First-principles data

HSE06 hybrid DFT gives CuTaTe₂ [P2₁/m] a theoretical band-gap energy of 0.0 eV.
rMS-RPBEl gives Ru₄Co₈Nb₃Hf [Pm3̄m] a theoretical band-gap energy of 0.0 eV.
MS-B86bl gives K2MnGeF6 [R-3] a theoretical band-gap energy of 2.6 eV.
vdW-DF3-opt1 predicts that IrCu4Al5 [P4/mmm] has a theoretical band-gap energy of 0.0 eV.
HSE06 hybrid DFT gives TaPb₂YO₆ [I4/m] (P = 6 GPa) a theoretical band-gap energy of 3.0 eV.
HSE06 hybrid DFT predicts that LiSeAsS [Cm] ((100) plane strained biaxially by +0.5%) has a theoretical band-gap energy of 0.9 eV.
DFT (PBEsol) predicts that Hg₄ZnSe₂Te₃ [C2/m] (with the lattice vectors of CdHg₄Se₂Te₃) has a theoretical band-gap energy of 0.0 eV.
BEEF-vdW gives CO [Pnma] (at 2 GPa) a theoretical band-gap energy of 5.3 eV.
HISS predicts that LiNiY [Pmma] has a theoretical band-gap energy of 0.0 eV.
r2SCAN meta-GGA gives Al₃InAsSb₃ [R3m] (with the lattice vectors of InAl₃PSb₃) a theoretical band-gap energy of 0.8 eV.
HSE06 hybrid DFT gives K2UO4 [I4/mmm] a theoretical band-gap energy of 3.9 eV.
DFT (PBEsol) predicts that CaLa2O4 [Cmcm] has a theoretical band-gap energy of 2.6 eV.
HSE06 hybrid DFT predicts that Al₂Ga₄InSb₇ [R3m] ((0001)-plane biaxial strain: -4.5%, cell clamped out of plane) has a theoretical band-gap energy of 0.8 eV.
SOGGA11 gives Ir₂Nb₃Zr₃ [Pmm2] (strained +3.38% in shear between [100] and [001]) a theoretical band-gap energy of 0.0 eV.
r2SCAN meta-GGA predicts that Ag5Pt2 [I4/mmm] (on the lattice of Ag5Cu2) has a theoretical band-gap energy of 0.0 eV.
evGW@r2SCAN gives Sn₃TiS₇Se [R3m] (+1% [0001] uniaxial strain) a theoretical band-gap energy of 1.6 eV.